Calculations on K2ThCu2S4 (C2/m) with PBEsol yield an enthalpy of formation of -1.3 eV atom⁻¹.
With r²SCAN, we obtain for K2Cd2STeSe (Cm) (+1.5% biaxial strain in the (001) plane) (remark: doubtful) a harmonic mean of the directional hole effective masses of 0.594 m_0.
Calculations on Rb2MgHgF6 (Fm-3m) with PBEsol yield a modulus of rigidity (Hill average) of 23.18 GPa, a polycrystalline Young's modulus (Hill) of 62.03 GPa, an elastic stiffness constant C11 of 102.4 GPa, an elastic stiffness constant C12 of 44.51 GPa and an elastic stiffness constant C44 of 19.97 GPa.
With r²SCAN, we obtain for Rb2NaP (P63/mmc) an enthalpy of formation of -0.4 eV atom⁻¹.
Calculations on vacancy-ordered double perovskite Cs2TeBr6 (Fm-3m) (+0.75% uniaxial strain along [001]) with GLLB-SC yield a calculated lowest direct bandgap of 3.708 eV.
With PET-OMat-S (machine-learned potential), we obtain for PdCuSn6 (P-1) a modulus of rigidity (Hill average) of 12.96 GPa, a polycrystalline Young's modulus (Hill) of 36.03 GPa, a Poisson's ratio ν_H in the Hill approximation of 0.390, a longitudinal sound velocity v_l (polycrystalline) of 3.099 km/s, a v_t (polycrystal) of 1.316 km/s and a θ_D^el of 152.6 K.
Calculations on DyCuOSe (P4/nmm) (-2.25% equibiaxial strain in (100)) with HSE06 yield a largest atomic spin magnetic moment of 4.914 μ_B.
Calculations on Ti2IrGe2 (P4/mbm) with PBEsol+DMFT yield a maximum PM-phase persistent d-shell moment of 0.199 μ_B, a largest unscreened (instantaneous) d-shell local moment of 1.640 μ_B and a quasiparticle mass renormalization of 1.192.
Calculations on TaPd7 (I4/mmm) with EAM (force field) yield a bulk modulus B of 176 GPa.
Calculations on PbZn2SnTe4 (Pmmm) with LDA (remark: doubtful: the average over energy may be far from the value at the Fermi level itself, and can even change the other way) yield an electronic density of states near the Fermi level (within about 0.2 eV) of 0.297 states/eV per atom.
With r²SCAN, we obtain for ZnCuAl4O8 (F-43m) a volume per atom of 9 A^3/atom.
With r²SCAN, we obtain for ZrB (Pnma) (in the TiB lattice) a θ_D^el of 754.8 K.